DFT results

1. C96H54 model of a-C:H at 36 at% H, one CO molecule, bottleneck of a single cell, C17 ring, center 1.63 Å from nearest unperturbed host atom, min. contact O–H 2.03 Å: PBE0-D3(BJ) on r2SCAN+rVV10 geometries (remark: not checked against measurements; the glass is a bond-switching model; for the intact gas, which may also react with the glass) barrier to permeation (highest point of the easiest path through the glass, relative to the free gas) 1.72 eV, barrier to diffusion (highest point of the easiest path through the glass, relative to the lowest site) 1.88 eV
2. amorphous HfO2, one Kr atom, at one cell's bottleneck, in a ring of 4 Hf and 4 O atoms, centred 1.99 Å from the nearest atom of the undisturbed glass, closest contact Kr to O 2.47 Å: PBE0-D3(BJ) on r2SCAN+rVV10 geometries (remark: not checked against measurements; a learned potential made the glass; bonds of the glass change; a lower path may be missing) barrier to permeation (highest point of the easiest path through the glass, relative to the free gas) 5.83 eV, barrier to diffusion (highest point of the easiest path through the glass, relative to the lowest site) 3.75 eV
3. SiO2 glass, one Ar atom, one amorphous cell, at its Si9O9 ring bottleneck, nearest atom 2.18 Å from the center in the gas-free matrix, minimum penetrant–matrix distance Ar–O 2.61 Å: r2SCAN+rVV10 (remark: not checked against measurements; a learned potential made the glass) barrier to permeation (highest point of the easiest path through the glass, relative to the free gas) 1.16 eV, barrier to diffusion (highest point of the easiest path through the glass, relative to the lowest site) 1.44 eV, zero-point correction to the barrier to permeation 0.02 eV
4. carbon-doped oxide (SiCOH) with one CH3 per Si (amorphous Si22C22O33H66 model), one Ar atom, at the migration bottleneck of one glass model, centred 1.66 Å from the nearest atom before gas insertion, tightest contact 2.53 Å from guest Ar to host H: PBE0-D3(BJ) on r2SCAN+rVV10 geometries (remark: not checked against measurements; the glass is a bond-switching model; the gas only turns or shifts at the saddle; one of the path's saddles is unconfirmed, so the barrier may be too low) barrier to permeation (highest point of the easiest path through the glass, relative to the free gas) 0.31 eV, barrier to diffusion (highest point of the easiest path through the glass, relative to the lowest site) 0.45 eV